Calculated properties

Ba2BiI (space group R-3m) by SCAN+rVV10 => hole mass (harmonic mean over directions) 0.554 m_e
NaAlSe₂ (space group I4̄2d, tetragonal), +0.8% axial strain in the [110] direction by SCAN+rVV10 => hole mass (harmonic mean over directions) 0.636 m_e